{"compound": "V5WFe4", "space_group": "P4/mmm", "method": "TM", "remark": "doubtful", "N(E) within ~0.2 eV of EF [states/eV per atom]": 1.023, "degree of spin polarisation around EF [%]": 48.79}
{"compound": "Co₅CuAl₄", "space_group": "P4/mmm, #123", "method": "PBEsol", "N(E) within ~0.2 eV of EF [states/eV per atom]": 0.674, "degree of spin polarisation around EF [%]": -38.06, "Voigt–Reuss–Hill shear modulus [GPa]": 116.7, "VRH Young's modulus [GPa]": 292.0, "c11 [GPa]": 297.7, "c12 [GPa]": 142.3}
{"compound": "PtCu₆In", "space_group": "P6̄m2, #187", "method": "HSE06", "remark": "doubtful: the k-mesh, or the interpolation on it, may be too coarse", "N(E) within ~0.2 eV of EF [states/eV per atom]": 0.223}
{"compound": "Mg₂Y₆N", "space_group": "Fm3̄m, #225", "method": "PBEsol+D3(BJ)", "N(E) within ~0.2 eV of EF [states/eV per atom]": 1.149}
{"compound": "Ta2Al", "space_group": "I4/mmm", "method": "rSCAN", "N(E) within ~0.2 eV of EF [states/eV per atom]": 0.887, "mean magnitude of the group velocity on the Fermi surface [10⁵ m/s]": 3.237}
{"compound": "WRu₈", "space_group": "I4/mmm, #139", "method": "MVS", "N(E) within ~0.2 eV of EF [states/eV per atom]": 1.055}
{"compound": "Ir₄CuZnGa₂", "space_group": "P4/mmm, #123", "method": "PBEsol", "N(E) within ~0.2 eV of EF [states/eV per atom]": 0.625}
{"compound": "NiGe3S4", "space_group": "Pmmm", "method": "PBEsol", "N(E) within ~0.2 eV of EF [states/eV per atom]": 0.489, "degree of spin polarisation around EF [%]": -1.19, "max. atomic spin moment ms [μB]": 0.079}
{"compound": "Ti₂WAl", "space_group": "P4/mmm, #123", "method": "PBEsol", "N(E) within ~0.2 eV of EF [states/eV per atom]": 0.598, "mean magnitude of the group velocity on the Fermi surface [10⁵ m/s]": 3.929, "Voigt–Reuss–Hill shear modulus [GPa]": 78.89, "VRH Young's modulus [GPa]": 202.1, "c11 [GPa]": 254.0, "c12 [GPa]": 119.0}
{"compound": "FeCo₃Pt₃", "space_group": "Cm, #8", "method": "r²SCAN", "N(E) within ~0.2 eV of EF [states/eV per atom]": 0.756, "degree of spin polarisation around EF [%]": -60.59, "max. atomic spin moment ms [μB]": 3.125}
{"compound": "Ti₃MoC₄", "space_group": "I4/mmm, #139", "method": "HSE06", "N(E) within ~0.2 eV of EF [states/eV per atom]": 0.229}
{"compound": "Ti₂Cu₃", "space_group": "I4/mmm, #139", "system": "+0.75% shear strain between [001] and [100]", "method": "r²SCAN", "N(E) within ~0.2 eV of EF [states/eV per atom]": 0.537, "degree of spin polarisation around EF [%]": -18.53, "max. atomic spin moment ms [μB]": 0.517}